[r2SCAN+rVV10] Cu2CdIn2Se5(100) surface in Cm, top layer CuSe, then Se and, on the other side, top layer InSe, then CuSe: mean surface excess energy per unit area = 0.66 J/m2, isotropic part of the mean tensile surface stress = 0.6 N/m
[r²SCAN] Ti2Rh6B(100) surface in Fm-3m, top layer Ti2Rh2, then Rh4B and, on the other side, top layer Rh4B, then Ti2Rh2: mean surface excess energy per unit area = 2.56 J/m2, isotropic part of the mean tensile surface stress = 2.2 N/m
[r²SCAN] MgZnSnF6(10-10) surface in P312, top layer SnF2, then Mg and, on the other side, top layer Zn, then 2 F: mean surface excess energy per unit area = 0.44 J/m2, isotropic part of the mean tensile surface stress = 0.3 N/m
[r²SCAN] MnAl6 in Cmcm, (001) surface, ending in half a plane of Al over 2 Al and, on the other side, ending in half a plane of Al over MnAl2: mean surface excess energy per unit area = 1.36 J/m2, isotropic part of the mean tensile surface stress = 0.8 N/m
[r2SCAN+rVV10] CuNb2S4(0001) surface in P3m1, top layer S, then Nb and S: mean surface excess energy per unit area = 0.20 J/m2, E_cleav = 24.6 meV/Å^2, isotropic part of the mean tensile surface stress = -0.1 N/m
[r²SCAN] Sr3BiO6(001) surface in P2_1/c, top layer half a layer of O, then O and SrBi and, on the other side, top layer half a layer of O, then O and Sr: mean surface excess energy per unit area = 0.54 J/m2, isotropic part of the mean tensile surface stress = 0.4 N/m
[r²SCAN] Nb2V3Cr(01-12) surface in R-3m, top layer Nb, then 2 V and, on the other side, top layer VCr, then Nb: mean surface excess energy per unit area = 3.08 J/m2, isotropic part of the mean tensile surface stress = 2.5 N/m
[r²SCAN] Zr8Pd3Zn in P4/mmm, (100) surface, ending in Zr4PdZn over Zr4Pd2 and, on the other side, ending in Zr4Pd2 over Zr4PdZn: mean surface excess energy per unit area = 1.98 J/m2, isotropic part of the mean tensile surface stress = 2.1 N/m
[r²SCAN] Y6Pt13Ga4(211) surface in Im-3m, top layer half a layer of Pt, then Pt and, on the other side, top layer half a layer of Pt, then 2 Y: mean surface excess energy per unit area = 1.68 J/m2, isotropic part of the mean tensile surface stress = 1.2 N/m
[r²SCAN] Zr4GaN2(001) surface in Cmcm, top layer ZrGa, then Zr and, on the other side, top layer Zr, then N: mean surface excess energy per unit area = 2.05 J/m2, isotropic part of the mean tensile surface stress = 3.2 N/m
[r²SCAN] Ba2Pd4AgSb3(001) surface in P-4m2, top layer Pd, then AgSb and, on the other side, top layer Ba, then Sb: mean surface excess energy per unit area = 0.97 J/m2, isotropic part of the mean tensile surface stress = -0.2 N/m
[r²SCAN] Co3Ge4(100) surface in C2/m, top layer half a layer of Ge, then Co and, on the other side, top layer half a layer of Ge, then Ge and Co: mean surface excess energy per unit area = 1.51 J/m2, isotropic part of the mean tensile surface stress = 1.0 N/m
[r²SCAN] WMoNiB2(001) surface in Imm2, top layer Mo, then W and, on the other side, top layer NiB2, then W: mean surface excess energy per unit area = 3.66 J/m2, isotropic part of the mean tensile surface stress = 3.4 N/m
[r²SCAN] ScPtIn in P-62m, (11-21) surface, ending in half a plane of Pt over 2 Pt and, on the other side, ending in half a plane of Pt over In: mean surface excess energy per unit area = 1.30 J/m2, isotropic part of the mean tensile surface stress = 1.2 N/m
[r²SCAN] NbFeGe(010) surface in Amm2, top layer half a layer of Fe, then Ge and, on the other side, top layer half a layer of Fe, then NbFeGe: mean surface excess energy per unit area = 2.24 J/m2, isotropic part of the mean tensile surface stress = 1.7 N/m
[r²SCAN] Y3Ir2PdSn3(10-10) surface in P-62m, top layer Sn, then Ir and, on the other side, top layer YPdSn, then Sn: mean surface excess energy per unit area = 1.32 J/m2, isotropic part of the mean tensile surface stress = 1.4 N/m